Calculated properties

We ran GGA-PBE on the Li<sub>2</sub>FCl(11-20) surface (P3m1, trigonal) (14.2 Å slab) and found that its mean distance to the nearest neighbour is 1.961 Å, its distance between the film's outermost nuclei is 13.19 Å and its shortest distance between two atoms is 1.781 Å.

We ran GGA-PBEsol on the HfNF(110) surface (F-43m, cubic) (16.3 Å slab) and found that its mean distance to the nearest neighbour is 2.155 Å, its distance between the film's outermost nuclei is 15.33 Å and its shortest distance between two atoms is 2.027 Å.

When the TiHf<sub>2</sub>N<sub>3</sub>(100) surface (C2/m, monoclinic) (6.6 Å slab) is calculated with GGA-PBEsol, the mean distance to the nearest neighbour is 2.138 Å, the distance between the film's outermost nuclei is 4.564 Å and the shortest distance between two atoms is 2.023 Å.

We ran GGA-PBE on the orthorhombic manganese phosphide(100) surface (10.4 Å slab) and found that its mean distance to the nearest neighbour is 2.283 Å, its distance between the film's outermost nuclei is 9.841 Å and its shortest distance between two atoms is 2.271 Å.

When the LiSbS<sub>2</sub>(001) surface (C2/c, monoclinic) (10.9 Å slab) is calculated with GGA-PBEsol, the mean distance to the nearest neighbour is 2.484 Å, the distance between the film's outermost nuclei is 8.438 Å and the shortest distance between two atoms is 2.401 Å.

When the B19 IrW(001) surface (4.9 Å slab) is calculated with GGA-PBE, the mean distance to the nearest neighbour is 2.672 Å, the distance between the film's outermost nuclei is 2.882 Å and the shortest distance between two atoms is 2.672 Å.

When the W<sub>3</sub>SiGe<sub>5</sub>(010) surface (Fmm2, orthorhombic) (21.2 Å slab) is calculated with GGA-PBE, the mean distance to the nearest neighbour is 2.622 Å, the distance between the film's outermost nuclei is 19.15 Å and the shortest distance between two atoms is 2.497 Å.

When the Mo<sub>2</sub>SiGe(100) surface (P2<sub>1</sub>, monoclinic) (9.9 Å slab) is calculated with GGA-PBE, the mean distance to the nearest neighbour is 2.518 Å, the distance between the film's outermost nuclei is 8.604 Å and the shortest distance between two atoms is 2.485 Å.

When a sheet of AlB3N4 is calculated with LDA, the mean distance to the nearest neighbour is 1.488 Å, the height between the outermost atoms is 0.000 Å, the lattice constant a is 5.313 Å, the mean distance from B to its 3 nearest neighbours is 1.482 Å and the mean distance from Al to its 3 nearest neighbours is 1.698 Å.

We ran GGA-PBEsol on the AuCoSb<sub>4</sub>(110) surface (P2/m, monoclinic) (9.5 Å slab) and found that its mean distance to the nearest neighbour is 2.479 Å, its distance between the film's outermost nuclei is 7.313 Å and its shortest distance between two atoms is 2.380 Å.

We ran GGA-PBE on the PdCo(11-20) surface (R-3m, rhombohedral) (9.4 Å slab) and found that its mean distance to the nearest neighbour is 2.519 Å, its distance between the film's outermost nuclei is 8.146 Å and its shortest distance between two atoms is 2.361 Å.

We ran GGA-PBEsol on the Sn<sub>2</sub>Al<sub>2</sub>FeMn(001) surface (P-4m2, tetragonal) (17.9 Å slab) and found that its mean distance to the nearest neighbour is 2.555 Å, its distance between the film's outermost nuclei is 15.84 Å and its shortest distance between two atoms is 2.429 Å.

We ran LDA on a thin (111)-oriented layer of CdMg<sub>3</sub> (thickness ~8 Å, Ag replacing the outermost Cd atoms) and found that its mean distance to the nearest neighbour is 2.984 Å, its height between the outermost atoms is 5.226 Å and its distance from a replaced site to the nearest atom of the rest of the film is 2.876 Å.

When a (010) slab of mohite (dicopper tin trisulfide) (17.1 Å slab) is calculated with GGA-PBEsol, the mean distance to the nearest neighbour is 2.281 Å, the distance between the film's outermost nuclei is 15.60 Å and the shortest distance between two atoms is 2.192 Å.

We ran GGA-PBEsol on a thin (0001)-oriented layer of Hg<sub>3</sub>Li (thickness ~7 Å, Cu replacing the outermost Hg atoms) and found that its mean distance to the nearest neighbour is 2.531 Å, its height between the outermost atoms is 4.378 Å and its distance from a replaced site to the nearest atom of the rest of the film is 2.351 Å.

We ran GGA-PBEsol on the anti-CdI2-type dititanium oxide(11-20) surface (4.4 Å slab) and found that its mean distance to the nearest neighbour is 1.969 Å, its distance between the film's outermost nuclei is 2.779 Å and its shortest distance between two atoms is 1.919 Å.

We ran GGA-PBEsol on the ilmenite cadmium metastannate(0001) surface (R-3, rhombohedral) (20.0 Å slab) and found that its mean distance to the nearest neighbour is 2.091 Å, its distance between the film's outermost nuclei is 17.96 Å and its shortest distance between two atoms is 2.044 Å.

We ran GGA-PBEsol on the B2 RuTi(110) surface (Pm-3m, cubic) (10.8 Å slab) and found that its mean distance to the nearest neighbour is 2.589 Å, its distance between the film's outermost nuclei is 8.650 Å and its shortest distance between two atoms is 2.514 Å.

We ran GGA-PBEsol on a (001) slab of ZrTiO<sub>4</sub> (zirconium titanate) (C2/m, monoclinic) (13.0 Å slab) and found that its mean distance to the nearest neighbour is 1.903 Å, its distance between the film's outermost nuclei is 11.33 Å and its shortest distance between two atoms is 1.790 Å.

We ran GGA-PBE on the zinc blende cobalt mononitride(110) surface (9.0 Å slab) and found that its mean distance to the nearest neighbour is 1.802 Å, its distance between the film's outermost nuclei is 7.622 Å and its shortest distance between two atoms is 1.746 Å.

We ran GGA-PBE on the RuMoRbAs<sub>2</sub>(100) surface (I-4m2, tetragonal) (7.8 Å slab) and found that its mean distance to the nearest neighbour is 2.714 Å, its distance between the film's outermost nuclei is 6.301 Å and its shortest distance between two atoms is 2.435 Å.

When a (001) slab of CoB (cobalt monoboride) (Pnma, orthorhombic) (3.9 Å slab) is calculated with GGA-PBE, the mean distance to the nearest neighbour is 1.865 Å, the distance between the film's outermost nuclei is 2.660 Å and the shortest distance between two atoms is 1.737 Å.

When the NbTaN<sub>2</sub>(100) surface (Imm2, orthorhombic) (7.2 Å slab) is calculated with GGA-PBEsol, the mean distance to the nearest neighbour is 2.094 Å, the distance between the film's outermost nuclei is 5.750 Å and the shortest distance between two atoms is 1.969 Å.

When the (110) surface of LiBeIrCu (F-43m) (5.9 Å film) is calculated with GGA-PBEsol, the mean distance to the nearest neighbour is 2.335 Å, the distance between the film's outermost nuclei is 5.739 Å and the shortest distance between two atoms is 2.251 Å.